- (100) NiZrSi surface (space group Imm2, orthorhombic), 9.8-Å-thick slab: r²SCAN density of states within about 0.2 eV of the Fermi level 0.690 states/eV per atom